Relaxed structures from a DFT study of ZnO (P63mc); wurtzite structure, under a constant hydrostatic pressure of 4 GPa, in tension along [2-1-10]

They can include metastable forms, forms that only their symmetry keeps from distorting, and reference structures, such as a clean host or a free molecule. Many lattices were held, and may come from another functional.

The crystal (ZnO), relaxed in r2SCAN with its tensile strain held at 1% and its other strains free, under a hydrostatic pressure of 4 GPa:
{"group": "Cmc2_1", "cell": {"a": 3.245, "b": 5.536, "c": 5.158}, "sites": [["O", "4a", 0, 0.3315, 0.1209], ["Zn", "4a", 0, 0.3325, 0.5021]]}

The crystal (ZnO), relaxed in r2SCAN with its tensile strain held at 2.5% and its other strains free, under a hydrostatic pressure of 4 GPa:
{"group": "Cmc2_1", "cell": {"a": 3.294, "b": 5.492, "c": 5.136}, "sites": [["O", "4a", 0, 0.3288, 0.1198], ["Zn", "4a", 0, 0.331, 0.5032]]}

The crystal (ZnO), relaxed in r2SCAN with its tensile strain held at 5% and its other strains free, under a hydrostatic pressure of 4 GPa:
{"group": "Cmc2_1", "cell": {"a": 3.374, "b": 5.42, "c": 5.09}, "sites": [["O", "4a", 0, 0.3241, 0.3825], ["Zn", "4a", 0, 0.3285, 0.9945]]}

The crystal (ZnO), relaxed in r2SCAN with its tensile strain held at 7.5% and its other strains free, under a hydrostatic pressure of 4 GPa:
{"group": "Cmc2_1", "cell": {"a": 3.454, "b": 5.339, "c": 5.043}, "sites": [["O", "4a", 0, 0.3191, 0.3847], ["Zn", "4a", 0, 0.3257, 0.9923]]}

The crystal (ZnO), relaxed in r2SCAN with its tensile strain held at 10% and its other strains free, under a hydrostatic pressure of 4 GPa:
{"group": "Cmc2_1", "cell": {"a": 3.535, "b": 5.253, "c": 4.995}, "sites": [["O", "4a", 0, 0.1868, 0.6131], ["Zn", "4a", 0, 0.1768, 0.0099]]}

The crystal (ZnO), relaxed in r2SCAN with its tensile strain held at 12.5% and its other strains free, under a hydrostatic pressure of 4 GPa:
{"group": "Cmc2_1", "cell": {"a": 3.615, "b": 5.164, "c": 4.934}, "sites": [["O", "4a", 0, 0.3064, 0.1105], ["Zn", "4a", 0, 0.3212, 0.5125]]}

The crystal (ZnO), relaxed in r2SCAN with its tensile strain held at 17.5% and its other strains free, under a hydrostatic pressure of 4 GPa:
{"group": "Cmc2_1", "cell": {"a": 3.776, "b": 4.949, "c": 4.771}, "sites": [["O", "4a", 0, 0.2912, 0.1024], ["Zn", "4a", 0, 0.3126, 0.5206]]}

The crystal (ZnO), relaxed in r2SCAN with its tensile strain held at 15% and its other strains free, under a hydrostatic pressure of 4 GPa:
{"group": "Cmc2_1", "cell": {"a": 3.695, "b": 5.059, "c": 4.867}, "sites": [["O", "4a", 0, 0.2992, 0.1073], ["Zn", "4a", 0, 0.3173, 0.5157]]}

The crystal (ZnO), relaxed in r2SCAN with its tensile strain held at 15.42% and its other strains free, under a hydrostatic pressure of 4 GPa:
{"group": "Cmc2_1", "cell": {"a": 3.709, "b": 5.04, "c": 4.854}, "sites": [["O", "4a", 0, 0.2981, 0.1066], ["Zn", "4a", 0, 0.3165, 0.5164]]}

The crystal (ZnO), relaxed in r2SCAN with its tensile strain held at 15.85% and its other strains free, under a hydrostatic pressure of 4 GPa:
{"group": "Cmc2_1", "cell": {"a": 3.723, "b": 5.02, "c": 4.843}, "sites": [["O", "4a", 0, 0.2968, 0.3939], ["Zn", "4a", 0, 0.3156, 0.9831]]}

The crystal (ZnO), relaxed in PBEsol with its tensile strain held at 1% and its other strains free, under a hydrostatic pressure of 4 GPa:
{"group": "Cmc2_1", "cell": {"a": 3.235, "b": 5.52, "c": 5.157}, "sites": [["O", "4a", 0, 0.3314, 0.1214], ["Zn", "4a", 0, 0.3326, 0.5016]]}

The crystal (ZnO), relaxed in PBEsol with its tensile strain held at 2.5% and its other strains free, under a hydrostatic pressure of 4 GPa:
{"group": "Cmc2_1", "cell": {"a": 3.283, "b": 5.478, "c": 5.134}, "sites": [["O", "4a", 0, 0.3286, 0.1202], ["Zn", "4a", 0, 0.3313, 0.5028]]}

The crystal (ZnO), relaxed in PBEsol with its tensile strain held at 5% and its other strains free, under a hydrostatic pressure of 4 GPa:
{"group": "Cmc2_1", "cell": {"a": 3.363, "b": 5.404, "c": 5.092}, "sites": [["O", "4a", 0, 0.3238, 0.1182], ["Zn", "4a", 0, 0.3289, 0.5048]]}

The crystal (ZnO), relaxed in PBEsol with its tensile strain held at 7.5% and its other strains free, under a hydrostatic pressure of 4 GPa:
{"group": "Cmc2_1", "cell": {"a": 3.444, "b": 5.325, "c": 5.048}, "sites": [["O", "4a", 0, 0.182, 0.6161], ["Zn", "4a", 0, 0.173, 0.0069]]}

The crystal (ZnO), relaxed in PBEsol with its tensile strain held at 10% and its other strains free, under a hydrostatic pressure of 4 GPa:
{"group": "Cmc2_1", "cell": {"a": 3.524, "b": 5.24, "c": 4.998}, "sites": [["O", "4a", 0, 0.3117, 0.3861], ["Zn", "4a", 0, 0.3252, 0.9909]]}

The crystal (ZnO), relaxed in PBEsol with its tensile strain held at 12.5% and its other strains free, under a hydrostatic pressure of 4 GPa:
{"group": "Cmc2_1", "cell": {"a": 3.604, "b": 5.152, "c": 4.944}, "sites": [["O", "4a", 0, 0.3051, 0.1115], ["Zn", "4a", 0, 0.3229, 0.5115]]}

The crystal (ZnO), relaxed in PBEsol with its tensile strain held at 15% and its other strains free, under a hydrostatic pressure of 4 GPa:
{"group": "Cmc2_1", "cell": {"a": 3.684, "b": 5.045, "c": 4.882}, "sites": [["O", "4a", 0, 0.2983, 0.1088], ["Zn", "4a", 0, 0.3191, 0.5142]]}

The crystal (ZnO), relaxed in PBEsol with its tensile strain held at 17.5% and its other strains free, under a hydrostatic pressure of 4 GPa:
{"group": "Cmc2_1", "cell": {"a": 3.764, "b": 4.911, "c": 4.82}, "sites": [["O", "4a", 0, 0.21, 0.6058], ["Zn", "4a", 0, 0.1866, 0.0172]]}

The crystal (ZnO), relaxed in PBEsol with its tensile strain held at 18.75% and its other strains free, under a hydrostatic pressure of 4 GPa:
{"group": "Cmc2_1", "cell": {"a": 3.804, "b": 4.227, "c": 5.027}, "sites": [["O", "4a", 0, 0.2509, 0.1147], ["Zn", "4a", 0, 0.2497, 0.5083]]}

The crystal (ZnO), relaxed in PBEsol with its tensile strain held at 18.12% and its other strains free, under a hydrostatic pressure of 4 GPa:
{"group": "Cmc2_1", "cell": {"a": 3.784, "b": 4.834, "c": 4.821}, "sites": [["O", "4a", 0, 0.2857, 0.3941], ["Zn", "4a", 0, 0.3102, 0.9829]]}

The crystal (ZnO), relaxed in PBEsol with its tensile strain held at 17.81% and its other strains free, under a hydrostatic pressure of 4 GPa:
{"group": "Cmc2_1", "cell": {"a": 3.774, "b": 4.889, "c": 4.814}, "sites": [["O", "4a", 0, 0.2114, 0.6055], ["Zn", "4a", 0, 0.1874, 0.0175]]}

The crystal (ZnO), relaxed in PBEsol with its tensile strain held at 16.35% and its other strains free, under a hydrostatic pressure of 4 GPa:
{"group": "Cmc2_1", "cell": {"a": 3.727, "b": 4.976, "c": 4.85}, "sites": [["O", "4a", 0, 0.2064, 0.6073], ["Zn", "4a", 0, 0.1833, 0.0157]]}

The crystal (ZnO), relaxed in RPBE with its tensile strain held at 1% and its other strains free, under a hydrostatic pressure of 4 GPa:
{"group": "Cmc2_1", "cell": {"a": 3.317, "b": 5.663, "c": 5.284}, "sites": [["O", "4a", 0, 0.1684, 0.6212], ["Zn", "4a", 0, 0.1673, 0.0018]]}

The crystal (ZnO), relaxed in RPBE with its tensile strain held at 2.5% and its other strains free, under a hydrostatic pressure of 4 GPa:
{"group": "Cmc2_1", "cell": {"a": 3.367, "b": 5.623, "c": 5.262}, "sites": [["O", "4a", 0, 0.171, 0.6202], ["Zn", "4a", 0, 0.1684, 0.0028]]}

The crystal (ZnO), relaxed in RPBE with its tensile strain held at 5% and its other strains free, under a hydrostatic pressure of 4 GPa:
{"group": "Cmc2_1", "cell": {"a": 3.449, "b": 5.554, "c": 5.221}, "sites": [["O", "4a", 0, 0.1757, 0.6183], ["Zn", "4a", 0, 0.1702, 0.0047]]}

The crystal (ZnO), relaxed in RPBE with its tensile strain held at 7.5% and its other strains free, under a hydrostatic pressure of 4 GPa:
{"group": "Cmc2_1", "cell": {"a": 3.531, "b": 5.482, "c": 5.177}, "sites": [["O", "4a", 0, 0.1807, 0.6164], ["Zn", "4a", 0, 0.1718, 0.0066]]}

The crystal (ZnO), relaxed in RPBE with its tensile strain held at 10% and its other strains free, under a hydrostatic pressure of 4 GPa:
{"group": "Cmc2_1", "cell": {"a": 3.613, "b": 5.406, "c": 5.133}, "sites": [["O", "4a", 0, 0.1863, 0.6147], ["Zn", "4a", 0, 0.1728, 0.0083]]}

The crystal (ZnO), relaxed in RPBE with its tensile strain held at 12.5% and its other strains free, under a hydrostatic pressure of 4 GPa:
{"group": "Cmc2_1", "cell": {"a": 3.695, "b": 5.326, "c": 5.086}, "sites": [["O", "4a", 0, 0.192, 0.887], ["Zn", "4a", 0, 0.1741, 0.49]]}

The crystal (ZnO), relaxed in RPBE with its tensile strain held at 15% and its other strains free, under a hydrostatic pressure of 4 GPa:
{"group": "Cmc2_1", "cell": {"a": 3.777, "b": 5.242, "c": 5.035}, "sites": [["O", "4a", 0, 0.1974, 0.8888], ["Zn", "4a", 0, 0.1763, 0.4882]]}

The crystal (ZnO), relaxed in RPBE with its tensile strain held at 17.5% and its other strains free, under a hydrostatic pressure of 4 GPa:
{"group": "Cmc2_1", "cell": {"a": 3.859, "b": 5.129, "c": 4.977}, "sites": [["O", "4a", 0, 0.204, 0.6089], ["Zn", "4a", 0, 0.1801, 0.0141]]}

The crystal (ZnO), relaxed in RPBE with its tensile strain held at 20% and its other strains free, under a hydrostatic pressure of 4 GPa:
{"group": "Cmc2_1", "cell": {"a": 3.942, "b": 4.997, "c": 4.914}, "sites": [["O", "4a", 0, 0.2115, 0.6062], ["Zn", "4a", 0, 0.1856, 0.0168]]}

The crystal (ZnO), relaxed in RPBE with its tensile strain held at 20.62% and its other strains free, under a hydrostatic pressure of 4 GPa:
{"group": "Cmc2_1", "cell": {"a": 3.962, "b": 4.866, "c": 4.937}, "sites": [["O", "4a", 0, 0.2176, 0.6072], ["Zn", "4a", 0, 0.1915, 0.0158]]}

The crystal (ZnO), relaxed in RPBE with its tensile strain held at 20.31% and its other strains free, under a hydrostatic pressure of 4 GPa:
{"group": "Cmc2_1", "cell": {"a": 3.952, "b": 4.964, "c": 4.908}, "sites": [["O", "4a", 0, 0.2131, 0.6058], ["Zn", "4a", 0, 0.1874, 0.0172]]}

The crystal (ZnO), relaxed in RPBE with its tensile strain held at 18.76% and its other strains free, under a hydrostatic pressure of 4 GPa:
{"group": "Cmc2_1", "cell": {"a": 3.901, "b": 5.067, "c": 4.948}, "sites": [["O", "4a", 0, 0.2076, 0.6077], ["Zn", "4a", 0, 0.1825, 0.0153]]}
